According to r2SCAN, PaPtP (#9) has a net magnetic moment of 0.0 μB per atom. At the r2SCAN+rVV10 level, vanadium oxyphosphate (#129) shows a net magnetic moment of 0.0 μB per atom.